First-principles data

r2SCAN meta-GGA predicts that CoIr7 (Fm-3m) has a shear modulus of 213 GPa, an E of 531 GPa, a Poisson's ratio ν of 0.25, a theoretical density of 20.9 g/cm^3, an inverse volume compressibility of 349 GPa and a universal elastic anisotropy index of 0.24. r2SCAN+rVV10 gives BiSnSc<sub>4</sub>Te<sub>2</sub> (P2/m, #10) a ΔE<sub>f</sub> of -1.08 eV atom⁻¹. r2SCAN shifted to the HSE06 gap predicts that Na3Pm2(BO3)3 (Amm2) has a refractive index extrapolated to infinite wavelength of 1.71, an electronic contribution to the dielectric constant of 2.94, a refractive index at 589 nm of 1.73, a Δn (long-wavelength limit) of 0.017, a birefringence (λ = 589 nm) of 0.018 and an Abbe's number of 55. r2SCAN meta-GGA predicts that PtRuNbTa (Pmmm, #47) has an ε″ (interband, 3 eV) of 21 and an ε″ (interband, 5 eV) of 12. r2SCAN+U gives TiAlCa<sub>2</sub>O<sub>5</sub> (Cc, #9) a magnetic moment on the titanium atom of 0.67 μB. r2SCAN+rVV10 predicts that U<sub>3</sub>In<sub>2</sub>Se<sub>6</sub> (C2/m, #12) has an electric field gradient (EFG) V<sub>zz</sub> at indium nuclei of -1.50 ×10²¹ V/m², a η<sub>Q</sub>(In) of 0.12, a magnitude of the In quadrupole coupling constant of 28.0 MHz and a highest NQR transition frequency for In of 4.67 MHz. r2SCAN+rVV10 gives SnLaCsBr6 (P312, #149) a mean Bader charge on cesium atoms of 0.87 e, a mean Bader charge on lanthanum atoms of 2.01 e, a mean Bader charge on tin atoms of 1.22 e and a mean Bader charge on bromine atoms of -0.68 e. r2SCAN meta-GGA gives MnB (I41/amd) a ħω_p of 3.37 eV, a root-mean-square Fermi velocity of 3.63 ×10⁵ m/s, a product of electrical resistivity ρ and carrier mean free path λ of 16.3 ×10⁻¹⁶ Ω m², a smallest principal plasma frequency of 3.01 eV, a Drude plasma energy (maximum over directions) of 3.54 eV and a ρ<sub>0λ</sub> along the best axis of 14.8 ×10⁻¹⁶ Ω m².